Calculated properties

[r²SCAN] 3C-SiC [F-43m], O on C's site, charge +2: d(O–Si) for the 4 closest Si atoms = 2.01 angstrom, O–Si bond-stretching force constant (4 nearest Si neighbours) = -2.4 eV/Å²